Relaxed structures from a DFT study of vanadium (V, which isn't a vacancy) on Al's site in InAl3As4 (P-43m)

They can include metastable forms and reference structures, such as a clean host or a free molecule. Learned potentials proposed many of the starting structures, and made any amorphous part.

A periodic cell (Al17As24In6V, charge +2), relaxed in r2SCAN:
48
Lattice="-5.7807 -5.7807 5.7807 -5.7807 5.7807 5.7807 -5.7807 0 -11.5614" pbc="T T T"
As -7.255 1.566 -7.336
Al -8.648 -2.844 -5.808
In -11.532 0 -5.786
In -5.715 -0.002 -5.78
Al -8.696 2.936 -5.753
As -7.273 -1.489 -4.295
As -10.056 1.504 -4.278
As -10.097 -4.211 -4.218
As -13.056 -1.549 -4.216
V -11.566 -2.88 -2.887
Al -8.636 0.029 -2.929
Al -2.89 -0.01 -2.89
Al -11.562 2.896 -2.891
Al -5.781 2.885 -2.874
As -10.072 -1.551 -1.564
As -7.266 -4.269 -1.516
As -4.265 -1.515 -1.513
As -13.071 1.51 -1.502
As -7.283 1.494 -1.5
As -10.046 4.262 -1.513
Al -8.636 -2.925 0.015
In -11.592 0.004 0.004
In -5.773 -0.019 -0.013
In -0.067 -0.002 -0.006
Al -8.658 2.88 0.003
As -10.051 -4.26 1.511
As -13.066 -1.501 1.515
As -7.284 -1.502 1.495
As -10.038 1.479 1.488
As -4.3 1.51 1.518
As -7.294 4.271 1.509
Al -2.914 -0.012 2.849
Al -5.784 -2.894 2.873
Al -14.43 -0.012 2.933
Al -8.673 -0.024 2.89
Al -11.538 2.885 2.869
Al -5.81 2.885 2.912
As -7.294 -4.257 4.271
As -10.058 -1.506 4.282
As -4.279 -1.505 4.268
As -7.307 1.476 4.296
As -4.294 4.289 4.295
Al -8.711 -2.926 5.767
In -11.568 -0.017 5.785
Al -8.684 2.879 5.78
As -10.063 1.494 7.281
As -7.295 4.265 7.293
Al -8.71 0.028 8.711

A periodic cell (Al17As24In6V, atomic moments summing to 1.8 μB), relaxed in r2SCAN:
48
Lattice="-5.7807 -5.7807 5.7807 -5.7807 5.7807 5.7807 -5.7807 0 -11.5614" pbc="T T T"
In -5.789 0.011 -11.546
As -10.066 -1.517 -7.273
As -7.321 1.502 -7.282
Al -8.653 -2.889 -5.786
In -11.571 -0.014 -5.769
In -5.771 0.009 -5.8
Al -8.695 2.89 -5.771
As -10.031 -4.274 -4.271
As -7.271 -1.494 -4.287
As -10.067 1.499 -4.27
V -11.567 -2.887 -2.885
Al -8.651 0.013 -2.899
Al -2.89 0.001 -2.891
Al -11.565 2.893 -2.89
As -7.268 -4.282 -1.505
As -10.019 -1.508 -1.51
As -4.272 -1.509 -1.51
As -13.063 1.502 -1.507
As -7.278 1.512 -1.507
As -10.049 4.276 -1.515
Al -8.646 -2.896 0.005
In -11.553 -0.013 -0.016
In -5.785 -0.009 -0.009
Al -8.67 2.892 -0.005
As -10.048 -4.275 1.496
As -13.06 -1.512 1.492
As -7.283 -1.5 1.511
As -1.514 -1.5 1.514
As -10.054 1.499 1.494
As -4.297 1.499 1.506
As -7.288 4.274 1.507
Al -11.556 -2.893 2.88
Al -5.791 -2.893 2.899
Al -14.43 -0.006 2.888
Al -8.672 0.002 2.89
Al -2.917 -0.008 2.894
Al -11.556 2.889 2.881
Al -5.791 2.889 2.901
As -7.296 -4.274 4.286
As -10.059 -1.505 4.266
As -7.293 1.499 4.288
As -4.293 4.284 4.286
Al -8.697 -2.896 5.778
In -11.556 -0.009 5.783
Al -8.674 2.893 5.787
As -7.325 -1.505 7.291
As -10.067 1.512 7.288
Al -8.695 0.013 8.68

A periodic cell (Al17As24In6V, charge -2, atomic moments summing to 2.8 μB), relaxed in r2SCAN:
48
Lattice="-5.7807 -5.7807 5.7807 -5.7807 5.7807 5.7807 -5.7807 0 -11.5614" pbc="T T T"
As -7.285 -1.469 -10.039
Al -8.696 0.021 -8.63
As -10.043 -1.529 -7.26
As -7.362 1.521 -7.254
In -11.518 -5.74 -5.751
Al -8.624 -2.945 -5.797
In -5.823 0.039 -5.812
Al -8.72 2.836 -5.763
As -9.989 -4.251 -4.301
As -7.27 -1.517 -4.283
As -10.091 1.461 -4.249
V -11.568 -2.905 -2.886
Al -5.783 -2.89 -2.889
Al -8.67 -0.033 -2.867
Al -2.893 0.004 -2.89
Al -11.564 2.877 -2.891
As -7.275 -4.274 -1.489
As -9.981 -1.547 -1.48
As -4.279 -1.499 -1.498
As -13.034 1.462 -1.532
As -7.285 1.525 -1.515
As -10.059 4.307 -1.523
Al -8.639 -2.862 0.031
In -11.514 -0.061 -0.037
In -5.8 0.009 0
Al -8.685 2.915 -0.019
As -10.049 -4.281 1.496
As -13.081 -1.522 1.475
As -10.061 1.521 1.493
As -4.29 1.51 1.491
As -7.285 4.285 1.498
As -7.261 -1.487 1.555
Al -14.434 0.023 2.849
Al -11.573 -2.883 2.851
Al -5.777 -2.885 2.931
Al -8.672 0.036 2.893
Al -5.786 2.893 2.892
As -10.083 -1.492 4.227
As -7.298 -4.283 4.287
As -7.284 1.523 4.291
As -4.293 4.264 4.282
Al -8.704 -2.862 5.752
In -5.824 -0.064 5.809
In -11.544 0.007 5.777
Al -8.66 2.916 5.802
As -7.357 -1.542 7.255
As -10.062 1.524 7.298
Al -8.674 -0.032 8.646

A periodic cell (Al17As24In6V, charge -4), relaxed in r2SCAN with forces of up to 0.12 eV/Å left:
48
Lattice="-5.7807 -5.7807 5.7807 -5.7807 5.7807 5.7807 -5.7807 0 -11.5614" pbc="T T T"
As -7.285 -1.482 -10.034
Al -8.703 -0.011 -8.623
As -7.356 1.508 -7.275
As -10.048 -1.536 -7.234
Al -8.63 -2.931 -5.757
In -5.814 0.006 -5.82
Al -8.736 2.859 -5.795
In -11.479 -5.727 -5.711
In -11.641 -0.095 -5.689
As -7.246 -1.519 -4.254
As -10.022 -4.188 -4.2
As -13.053 -1.662 -4.162
As -10.074 1.466 -4.25
Al -14.42 -0.049 -2.915
Al -8.658 -0.027 -2.879
Al -2.885 0.018 -2.893
Al -11.572 2.863 -2.888
V -11.563 -2.958 -2.8
As -10 -1.571 -1.556
As -7.247 -4.295 -1.489
As -4.261 -1.499 -1.49
As -13.053 1.459 -1.503
As -7.282 1.537 -1.511
As -10.04 4.293 -1.532
Al -8.621 -2.876 -0.007
In -11.48 -0.076 -0.047
In -5.799 0.011 -0.005
Al -8.675 2.924 -0.004
As -10.036 -4.276 1.477
As -13.072 -1.536 1.46
As -7.27 -1.507 1.54
As -10.062 1.537 1.506
As -4.304 1.486 1.519
As -7.274 4.286 1.508
Al -14.419 0.002 2.833
Al -11.544 -2.878 2.862
Al -5.772 -2.912 2.936
Al -8.662 0.048 2.881
Al -11.54 2.894 2.914
Al -5.788 2.876 2.895
As -7.299 -4.291 4.311
As -10.034 -1.499 4.252
As -7.259 1.509 4.286
As -4.309 4.274 4.273
Al -8.681 -2.887 5.811
In -11.523 0.005 5.789
Al -8.637 2.895 5.794
As -10.03 1.519 7.304

A periodic cell (Al17As24In6V, charge -4, atomic moments summing to 2.4 μB), relaxed in r2SCAN:
48
Lattice="-5.7807 -5.7807 5.7807 -5.7807 5.7807 5.7807 -5.7807 0 -11.5614" pbc="T T T"
As -7.282 -1.462 -10.033
Al -8.698 0.029 -8.638
As -10.025 -1.533 -7.262
As -7.381 1.538 -7.247
Al -8.597 -2.942 -5.802
In -5.821 0.053 -5.821
Al -8.747 2.84 -5.756
In -11.517 -5.729 -5.744
As -9.979 -4.227 -4.305
As -7.258 -1.511 -4.277
As -10.104 1.45 -4.243
V -11.57 -2.911 -2.877
Al -8.671 -0.035 -2.869
Al -2.895 0.007 -2.89
Al -11.566 2.873 -2.892
As -7.267 -4.275 -1.483
As -9.966 -1.564 -1.478
As -4.267 -1.501 -1.497
As -13.024 1.45 -1.535
As -7.298 1.53 -1.515
As -10.064 4.315 -1.531
Al -8.622 -2.866 0.048
In -11.503 -0.078 -0.035
In -5.806 0.006 -0.013
Al -8.697 2.918 -0.021
As -10.053 -4.273 1.501
As -13.099 -1.52 1.473
As -10.061 1.52 1.494
As -4.301 1.508 1.488
As -7.301 4.283 1.498
As -7.249 -1.486 1.569
Al -11.587 -2.88 2.852
Al -5.762 -2.89 2.929
Al -14.434 0.035 2.853
Al -8.671 0.041 2.892
Al -11.553 2.887 2.898
Al -5.799 2.889 2.886
As -10.092 -1.49 4.215
As -7.297 -4.279 4.282
As -7.285 1.52 4.293
As -4.303 4.268 4.275
Al -8.719 -2.869 5.738
In -5.827 -0.08 5.802
In -11.539 0.001 5.788
Al -8.65 2.917 5.803
As -7.362 -1.562 7.251
As -10.049 1.523 7.296
Al -8.667 -0.038 8.644

A periodic cell (Al17As24In6V, charge -3, atomic moments summing to 3.1 μB), relaxed in r2SCAN:
48
Lattice="-5.7807 -5.7807 5.7807 -5.7807 5.7807 5.7807 -5.7807 0 -11.5614" pbc="T T T"
As -7.286 -1.474 -10.039
Al -8.701 0.003 -8.624
As -10.069 -1.539 -7.257
As -7.38 1.5 -7.259
Al -8.631 -2.938 -5.79
In -5.826 0.046 -5.818
Al -8.709 2.841 -5.774
In -11.518 -5.738 -5.745
As -9.957 -4.287 -4.309
As -7.276 -1.507 -4.272
As -10.085 1.479 -4.256
V -11.563 -3.001 -2.898
Al -5.797 -2.894 -2.888
Al -8.676 -0.008 -2.857
Al -2.893 0 -2.888
Al -11.562 2.874 -2.892
As -7.283 -4.282 -1.495
As -10.022 -1.534 -1.529
As -4.284 -1.502 -1.503
As -13.038 1.481 -1.527
As -7.273 1.538 -1.508
As -10.06 4.305 -1.521
Al -8.674 -2.854 -0.01
In -11.508 -0.047 -0.045
In -5.795 0.008 0
Al -8.689 2.918 -0.013
As -10.043 -4.282 1.492
As -13.052 -1.54 1.475
As -7.287 -1.483 1.535
As -10.065 1.527 1.504
As -4.282 1.5 1.495
As -7.283 4.283 1.505
Al -14.423 -0.001 2.842
Al -11.548 -2.886 2.864
Al -5.801 -2.881 2.921
Al -8.671 0.046 2.896
Al -5.772 2.888 2.889
As -10.062 -1.486 4.249
As -7.302 -4.281 4.291
As -7.278 1.53 4.283
As -4.288 4.271 4.271
Al -8.672 -2.855 5.792
In -5.832 -0.051 5.824
In -11.552 0.009 5.78
Al -8.657 2.919 5.797
As -7.325 -1.53 7.308
As -10.076 1.54 7.291
Al -8.672 -0.004 8.637

A periodic cell (Al17As24In6V, charge -1, atomic moments summing to 2.5 μB), relaxed in r2SCAN:
48
Lattice="-5.7807 -5.7807 5.7807 -5.7807 5.7807 5.7807 -5.7807 0 -11.5614" pbc="T T T"
As -7.3 -1.485 -10.037
As -10.075 -1.531 -7.248
As -7.415 1.49 -7.241
Al -8.609 -2.908 -5.799
In -5.793 0.03 -5.825
Al -8.741 2.877 -5.758
In -11.546 -5.748 -5.738
As -9.952 -4.273 -4.308
As -7.257 -1.487 -4.291
As -10.085 1.48 -4.249
V -11.571 -2.986 -2.872
Al -8.641 0.007 -2.879
Al -2.892 0.009 -2.89
Al -11.564 2.89 -2.891
As -7.263 -4.28 -1.506
As -10 -1.514 -1.543
As -4.273 -1.504 -1.506
As -13.041 1.482 -1.53
As -7.262 1.535 -1.515
As -10.042 4.292 -1.526
In -11.518 -0.042 -0.051
Al -8.648 -2.863 -0.018
In -5.794 -0.001 -0.007
Al -8.675 2.901 -0.012
As -10.035 -4.273 1.476
As -13.05 -1.524 1.467
As -7.281 -1.5 1.521
As -10.057 1.507 1.491
As -4.306 1.502 1.505
As -7.29 4.283 1.503
Al -11.543 -2.885 2.857
Al -5.8 -2.891 2.922
Al -14.407 -0.006 2.854
Al -8.672 0.016 2.889
Al -2.948 -0.013 2.922
Al -11.554 2.895 2.879
Al -5.797 2.894 2.902
As -7.308 -4.275 4.305
As -10.057 -1.503 4.26
As -7.292 1.507 4.291
As -4.31 4.292 4.286
Al -8.692 -2.865 5.801
In -11.547 -0.001 5.781
In -5.823 -0.04 5.823
Al -8.67 2.902 5.796
As -7.33 -1.515 7.318
As -10.078 1.528 7.297
Al -8.695 0.001 8.659

A periodic cell (Al17As24In6V, charge +1, atomic moments summing to 1 μB), relaxed in r2SCAN:
48
Lattice="-5.7807 -5.7807 5.7807 -5.7807 5.7807 5.7807 -5.7807 0 -11.5614" pbc="T T T"
As -7.321 1.548 -7.322
As -10.082 4.298 -7.258
Al -8.647 -2.866 -5.8
In -11.553 -0.025 -5.761
In -5.738 0.024 -5.808
Al -8.701 2.914 -5.759
As -7.266 -1.478 -4.305
As -10.067 1.503 -4.274
As -10.032 -4.23 -4.233
As -13.109 -1.54 -4.225
V -11.565 -2.886 -2.884
Al -8.639 0.028 -2.919
Al -2.89 -0.008 -2.89
Al -11.564 2.896 -2.89
Al -5.774 2.887 -2.889
As -10.016 -1.541 -1.554
As -7.259 -4.275 -1.512
As -4.269 -1.517 -1.514
As -13.063 1.506 -1.506
As -7.276 1.506 -1.507
As -10.045 4.272 -1.516
Al -8.634 -2.911 0.008
In -11.572 -0.022 -0.023
In -5.78 -0.016 -0.014
In -0.042 0.023 0.022
Al -8.663 2.885 -0.004
As -10.045 -4.267 1.502
As -13.061 -1.51 1.502
As -7.283 -1.501 1.503
As -1.517 -1.506 1.515
As -10.043 1.478 1.48
As -4.305 1.504 1.513
As -7.291 4.268 1.511
Al -5.792 -2.893 2.888
Al -14.423 -0.008 2.909
Al -8.672 -0.015 2.891
Al -2.922 -0.01 2.873
Al -11.546 2.886 2.862
Al -5.802 2.885 2.918
As -7.3 -4.265 4.279
As -10.059 -1.506 4.275
As -4.284 -1.513 4.279
As -7.302 1.477 4.303
Al -8.71 -2.911 5.774
In -11.561 -0.015 5.788
Al -8.681 2.884 5.787
As -10.07 1.505 7.289
Al -8.707 0.025 8.7

A periodic cell (Al35As48In12V, atomic moments summing to 1.8 μB), relaxed in r2SCAN:
96
Lattice="5.7807 11.5614 5.7807 5.7807 5.7807 -11.5614 -5.7807 11.5614 -5.7807" pbc="T T T"
Al 0.001 14.454 -14.449
As 4.264 13.067 -13.066
As 1.501 15.843 -13.063
In 5.781 5.796 -11.555
In -0.001 11.568 -11.563
In 5.774 11.56 -11.552
Al 2.884 14.453 -11.558
In -0.008 17.356 -11.564
Al 2.905 20.238 -11.554
As -1.512 15.842 -10.057
As 4.281 15.835 -10.061
As 1.513 18.853 -10.057
As 4.287 21.618 -10.051
As 4.263 10.045 -10.048
As 1.5 13.074 -10.05
As 7.293 13.061 -10.047
As 7.289 24.628 -10.048
Al -0.001 8.67 -8.671
V 5.783 8.655 -8.663
Al 2.876 11.557 -8.675
Al 5.782 14.448 -8.671
Al 0 14.464 -8.674
Al 2.889 17.333 -8.677
Al 0.002 20.231 -8.673
Al 5.783 20.227 -8.671
Al 2.892 23.113 -8.67
Al 8.67 23.113 -8.668
As 4.236 7.286 -7.289
As 1.494 10.06 -7.28
As 7.304 10.053 -7.287
As -1.506 13.075 -7.302
As 4.266 13.065 -7.299
As 1.509 15.835 -7.282
As 7.283 15.835 -7.283
As 4.263 18.85 -7.297
As 10.045 18.858 -7.286
As 1.502 21.616 -7.283
As 7.275 21.617 -7.288
As 4.267 24.634 -7.293
Al 2.888 2.889 -5.779
In -0.004 5.787 -5.783
Al -2.891 8.669 -5.774
Al 2.872 8.67 -5.771
In -0.005 11.573 -5.779
In 5.783 11.562 -5.79
Al 2.893 14.445 -5.779
Al -2.877 14.454 -5.785
Al 8.675 14.453 -5.779
In 5.775 17.347 -5.786
In 0.007 17.352 -5.784
Al 2.892 20.232 -5.78
Al 8.656 20.238 -5.781
As 1.498 7.284 -4.263
As -1.494 10.049 -4.278
As 4.28 10.052 -4.285
As -4.244 13.067 -4.269
As 1.511 13.067 -4.269
As 7.294 13.065 -4.273
As -1.492 15.841 -4.281
As 4.277 15.836 -4.28
As 10.059 15.841 -4.275
As 7.283 18.846 -4.273
As 1.514 18.851 -4.268
As 4.278 21.619 -4.279
Al -0.001 2.889 -2.887
Al 2.883 5.776 -2.885
Al 0 8.668 -2.88
Al -2.875 11.548 -2.889
Al 2.894 11.551 -2.893
Al 5.774 14.442 -2.896
Al 0.003 14.451 -2.889
Al -2.874 17.34 -2.887
Al 2.891 17.333 -2.888
Al 8.652 17.325 -2.888
Al 0.007 20.239 -2.891
Al 2.892 23.117 -2.89
As 1.5 4.273 -1.496
As 4.27 7.29 -1.513
As 1.508 10.054 -1.502
As -1.506 13.07 -1.507
As 4.264 13.068 -1.511
As 1.503 15.835 -1.499
As 7.27 15.823 -1.503
As -1.501 18.861 -1.512
As 4.265 18.854 -1.512
As 1.506 21.621 -1.496
Al 2.889 8.665 0.003
In 0.005 11.565 0.001
In 5.78 11.568 -0.001
Al 2.89 14.45 0.005
In -0.001 17.347 0
As 4.278 10.055 1.5
As 1.514 13.063 1.514
As 7.29 13.068 1.512
As 4.279 15.837 1.503
Al 2.895 11.552 2.895

A periodic cell (Al35As48In12V, charge -1, atomic moments summing to 2.4 μB), relaxed in r2SCAN:
96
Lattice="5.7807 11.5614 5.7807 5.7807 5.7807 -11.5614 -5.7807 11.5614 -5.7807" pbc="T T T"
Al 0.005 14.478 -14.444
Al 2.917 23.109 -14.417
As 4.268 13.071 -13.069
As 1.507 15.856 -13.056
In -0.003 11.582 -11.566
Al 2.884 14.46 -11.564
In -0.032 17.389 -11.594
Al 2.921 20.246 -11.553
In 5.785 23.141 -11.554
In 5.75 11.556 -11.541
As 4.125 10.114 -10.112
As 1.478 13.106 -10.055
As 4.285 15.839 -10.064
As -1.512 15.855 -10.062
As 1.513 18.851 -10.067
As 7.293 13.046 -10.04
As 4.294 21.627 -10.042
As 7.291 24.641 -10.042
V 5.766 8.764 -8.779
Al -2.891 11.557 -8.668
Al 2.832 11.579 -8.68
Al 5.781 14.441 -8.675
Al -0.015 14.479 -8.679
Al 2.884 17.335 -8.686
Al 8.687 17.335 -8.651
Al 5.778 20.233 -8.676
Al 2.892 23.126 -8.669
Al 8.669 23.118 -8.667
Al 2.885 5.783 -8.639
As 4.263 7.316 -7.324
As 7.352 10.033 -7.271
As 1.486 10.053 -7.278
As -1.497 13.072 -7.306
As 4.272 13.054 -7.3
As 1.51 15.838 -7.285
As 7.281 15.833 -7.284
As 4.262 18.85 -7.301
As 10.053 18.851 -7.262
As 1.497 21.62 -7.292
As 7.254 21.624 -7.306
As 4.267 24.648 -7.292
Al 2.884 2.896 -5.77
In -0.006 5.786 -5.775
Al 2.89 8.637 -5.796
Al -2.884 8.671 -5.773
In 5.815 11.539 -5.816
In -0.007 11.563 -5.78
Al -2.868 14.419 -5.762
Al 2.896 14.434 -5.79
Al 8.678 14.466 -5.765
In 5.769 17.345 -5.787
In 0.01 17.354 -5.784
Al 2.891 20.238 -5.787
Al 8.616 20.241 -5.795
In -5.739 11.602 -5.739
As 1.513 7.271 -4.26
As -1.469 10.024 -4.273
As 4.28 10.053 -4.301
As 1.512 13.062 -4.274
As 7.285 13.067 -4.277
As -1.482 15.844 -4.28
As 4.271 15.829 -4.284
As 10.061 15.859 -4.272
As 7.269 18.836 -4.272
As 1.519 18.855 -4.272
As 4.275 21.625 -4.284
As -4.186 13.043 -4.234
Al -0.001 2.89 -2.864
Al 2.881 5.759 -2.871
Al 0.016 8.646 -2.882
Al 5.78 8.668 -2.91
Al -2.846 11.531 -2.895
Al 2.897 11.538 -2.903
Al 0.01 14.449 -2.89
Al 5.774 14.44 -2.894
Al 2.893 17.332 -2.891
Al 0.017 20.243 -2.885
Al 5.777 20.234 -2.894
As 1.503 4.265 -1.469
As 4.274 7.289 -1.512
As 1.517 10.044 -1.498
As -1.487 13.066 -1.504
As 4.26 13.065 -1.512
As 1.506 15.841 -1.497
As 7.264 15.825 -1.501
As -1.493 18.876 -1.501
As 4.266 18.85 -1.512
As 1.507 21.624 -1.494
Al 2.89 8.651 0.013
In 0.018 11.567 0
In 5.778 11.569 -0.001
Al 2.89 14.451 0.008
As 4.28 10.055 1.506
As 1.521 13.062 1.521
As 7.281 13.072 1.517
As 4.28 15.833 1.512

A periodic cell (Al35As48In12V, charge +1, atomic moments summing to 1.1 μB), relaxed in r2SCAN:
96
Lattice="5.7807 11.5614 5.7807 5.7807 5.7807 -11.5614 -5.7807 11.5614 -5.7807" pbc="T T T"
As 1.544 18.89 -15.787
Al 0 14.451 -14.449
Al 2.916 17.322 -14.424
As 4.262 13.053 -13.052
As 1.499 15.839 -13.059
In -0.012 11.573 -11.562
In 0.008 17.366 -11.569
In 5.762 5.81 -11.548
Al 2.888 14.454 -11.55
Al 2.914 20.219 -11.54
As 1.498 13.075 -10.052
As 4.282 15.841 -10.062
As -1.512 15.856 -10.074
As 4.287 21.623 -10.058
As 4.253 10.01 -10.007
As 7.29 13.074 -10.047
As 1.507 18.853 -10.049
As 7.293 24.634 -10.043
V 5.78 8.665 -8.669
Al -2.893 11.565 -8.67
Al 2.865 11.579 -8.651
Al 0 14.474 -8.675
Al 5.783 14.46 -8.671
Al 2.895 17.336 -8.672
Al 5.783 20.23 -8.671
Al 2.893 23.109 -8.67
Al 8.667 23.11 -8.669
As 4.234 7.327 -7.329
As 7.309 10.014 -7.329
As 1.486 10.061 -7.282
As -1.512 13.082 -7.296
As 4.27 13.079 -7.297
As 1.503 15.847 -7.283
As 7.284 15.84 -7.282
As 4.263 18.859 -7.295
As 1.501 21.619 -7.282
As 7.273 21.623 -7.281
As 4.263 24.638 -7.296
Al -2.891 8.675 -5.768
Al 2.864 8.695 -5.761
In -0.003 11.586 -5.774
In 5.762 11.561 -5.798
Al -2.869 14.483 -5.795
Al 2.889 14.458 -5.779
Al 8.672 14.452 -5.787
In 5.768 17.349 -5.793
In 0.01 17.37 -5.784
Al 2.888 20.237 -5.778
Al 8.644 20.218 -5.795
As 1.497 7.282 -4.274
As -1.493 10.056 -4.273
As 4.282 10.057 -4.278
As 7.297 13.049 -4.291
As 1.516 13.071 -4.27
As -1.485 15.844 -4.28
As 4.278 15.839 -4.282
As 10.06 15.839 -4.278
As 1.514 18.859 -4.26
As 7.273 18.851 -4.272
As 4.27 21.625 -4.276
Al 2.886 5.787 -2.89
Al 0.004 8.667 -2.877
Al 5.782 8.674 -2.885
Al 2.891 11.558 -2.887
Al 5.776 14.44 -2.906
Al 0.016 14.457 -2.889
Al 2.892 17.336 -2.889
Al 8.643 17.318 -2.911
Al -2.864 17.357 -2.909
Al 0.006 20.248 -2.882
Al 5.766 20.236 -2.89
As 1.496 4.28 -1.502
As 4.267 7.295 -1.512
As 1.507 10.053 -1.501
As -1.495 13.076 -1.508
As 4.27 13.071 -1.515
As 1.508 15.84 -1.499
As 7.271 15.83 -1.509
As -1.502 18.858 -1.508
As 4.258 18.859 -1.509
As 1.506 21.644 -1.478
In 0.014 5.784 0.016
Al 2.897 8.675 0.004
In 0.012 11.568 0.005
In 5.779 11.572 -0.002
Al 2.894 14.452 0
Al 8.664 14.452 -0.004
In 5.767 17.348 -0.01
In 0.008 17.353 0.002
As 4.282 10.062 1.507
As 1.514 13.072 1.512
As 7.288 13.074 1.51
As 4.277 15.839 1.503
Al 2.889 11.554 2.891
Al 5.779 14.455 2.886
As 4.267 13.079 4.268

A periodic cell (Al17As24In6V, charge +2), relaxed in HSE06:
48
Lattice="-5.7807 -5.7807 5.7807 -5.7807 5.7807 5.7807 -5.7807 0 -11.5614" pbc="T T T"
As -7.256 1.577 -7.351
As -10.073 4.291 -7.265
Al -8.656 -2.838 -5.805
In -11.534 -0.004 -5.783
In -5.715 0.006 -5.785
Al -8.688 2.945 -5.755
As -7.275 -1.486 -4.298
As -10.057 1.512 -4.288
As -10.099 -4.196 -4.2
As -13.052 -1.564 -4.201
V -11.567 -2.878 -2.883
Al -8.643 0.032 -2.94
Al -2.89 -0.012 -2.892
Al -11.563 2.895 -2.892
Al -5.785 2.887 -2.869
Al -14.483 0.03 -2.84
As -10.072 -1.565 -1.577
As -7.264 -4.264 -1.52
As -4.268 -1.517 -1.512
As -13.071 1.517 -1.495
As -7.288 1.488 -1.501
As -10.05 4.259 -1.51
Al -8.643 -2.938 0.016
In -11.593 -0.002 -0.002
In -5.772 -0.017 -0.009
In -0.065 0.006 -0.001
Al -8.659 2.878 0.003
As -10.056 -4.262 1.52
As -13.067 -1.494 1.521
As -7.29 -1.507 1.49
As -10.039 1.472 1.483
As -4.299 1.515 1.518
As -7.291 4.266 1.51
Al -2.908 -0.008 2.838
Al -5.781 -2.893 2.868
Al -14.437 -0.007 2.943
Al -8.672 -0.025 2.89
Al -11.536 2.886 2.862
Al -5.81 2.884 2.916
As -7.29 -4.26 4.262
As -10.054 -1.509 4.286
As -4.277 -1.498 4.264
As -7.306 1.473 4.299
Al -8.702 -2.935 5.766
In -11.568 -0.015 5.784
Al -8.685 2.876 5.782
As -10.059 1.488 7.285
As -7.292 4.262 7.289

A periodic cell (Al17As24In6V, charge +1, net moment 1 μB), relaxed in HSE06:
48
Lattice="-5.7807 -5.7807 5.7807 -5.7807 5.7807 5.7807 -5.7807 0 -11.5614" pbc="T T T"
As -7.327 1.553 -7.327
As -10.08 4.299 -7.257
Al -8.648 -2.863 -5.8
In -11.557 -0.029 -5.755
In -5.742 0.029 -5.812
Al -8.699 2.918 -5.758
As -7.267 -1.479 -4.306
As -10.068 1.505 -4.277
As -10.027 -4.222 -4.226
As -13.114 -1.549 -4.217
V -11.565 -2.887 -2.883
Al -8.64 0.029 -2.925
Al -2.89 -0.009 -2.891
Al -11.564 2.896 -2.891
Al -5.775 2.887 -2.89
As -10.009 -1.549 -1.562
As -7.26 -4.273 -1.515
As -4.27 -1.517 -1.512
As -13.061 1.508 -1.504
As -7.278 1.505 -1.509
As -10.048 4.271 -1.515
Al -8.637 -2.916 0.009
In -11.569 -0.028 -0.029
In -5.781 -0.014 -0.011
In -0.038 0.029 0.027
Al -8.665 2.883 -0.004
As -10.047 -4.268 1.505
As -13.061 -1.506 1.504
As -7.286 -1.505 1.504
As -1.515 -1.506 1.513
As -10.049 1.476 1.478
As -4.304 1.506 1.514
As -7.29 4.266 1.51
Al -5.791 -2.894 2.888
Al -14.426 -0.007 2.912
Al -8.673 -0.013 2.89
Al -2.92 -0.009 2.869
Al -11.545 2.888 2.861
Al -5.801 2.886 2.918
As -7.299 -4.267 4.277
As -10.057 -1.508 4.275
As -4.285 -1.51 4.279
As -7.297 1.475 4.303
Al -8.707 -2.915 5.775
In -11.56 -0.013 5.786
Al -8.679 2.882 5.787
As -10.067 1.504 7.291
Al -8.704 0.026 8.705

A periodic cell (Al17As24In6V, net moment 2 μB), relaxed in HSE06:
48
Lattice="-5.7807 -5.7807 5.7807 -5.7807 5.7807 5.7807 -5.7807 0 -11.5614" pbc="T T T"
As -10.065 -1.515 -7.272
As -7.325 1.502 -7.283
In -11.564 -5.771 -5.767
Al -8.654 -2.893 -5.786
In -5.778 0.007 -5.797
Al -8.693 2.887 -5.77
As -10.027 -4.274 -4.271
As -7.276 -1.501 -4.281
As -10.069 1.501 -4.27
V -11.567 -2.887 -2.885
Al -8.652 0.016 -2.898
Al -2.892 -0.001 -2.891
Al -11.565 2.893 -2.89
As -7.277 -4.278 -1.506
As -10.014 -1.506 -1.513
As -4.273 -1.508 -1.504
As -13.061 1.503 -1.509
As -7.275 1.515 -1.511
As -10.05 4.277 -1.512
Al -8.652 -2.891 0.006
In -11.551 -0.013 -0.017
In -5.786 -0.006 -0.004
Al -8.671 2.889 -0.005
As -10.048 -4.278 1.495
As -13.06 -1.512 1.492
As -7.284 -1.505 1.516
As -1.512 -1.501 1.51
As -10.057 1.501 1.497
As -4.287 1.501 1.506
As -7.288 4.275 1.503
Al -11.555 -2.892 2.875
Al -5.792 -2.892 2.905
Al -14.434 -0.007 2.885
Al -8.672 0.004 2.89
Al -2.912 -0.01 2.895
Al -11.557 2.889 2.886
Al -5.789 2.889 2.893
As -7.298 -4.278 4.285
As -10.059 -1.507 4.262
As -7.288 1.503 4.283
As -4.288 4.278 4.281
Al -8.692 -2.891 5.777
In -11.555 -0.006 5.779
In -5.793 -0.014 5.793
Al -8.674 2.888 5.788
As -7.329 -1.504 7.293
As -10.072 1.515 7.293
Al -8.693 0.015 8.678
